r²SCAN run on La4Mg3In [Im-3m] finished: modulus of elasticity in shear = 22 GPa, Young's modulus E = 55 GPa